First-principles data

Crystal  Symmetry  Functional  DOS near EF (about ±0.4 eV) [states/eV per atom]
CGe2  P2_1  GFN1-xTB (tight binding)  0.044